Calculated properties

monoclinic Rb$_{5}$TlO$_{4}$ (space group P2$_{1}$/m) | r2SCAN | magnetic moment: 0.0 μB per atom
tetragonal YCo$_{3}$Si (space group P4mm) | r2SCAN | magnetic moment: 0.0 μB per atom